Calculated properties

Compound; Symmetry; Theory; Remark; Result
K2PbSeSO8; R3m, #160; MN15-L; -; direction-averaged hole mass mh (harmonic mean) 2.720 mₑ
La2ZnAl3; R-3m, #166; DFT (LDA); without LO-TO splitting; highest-frequency Γ mode without LO–TO splitting 322 cm⁻¹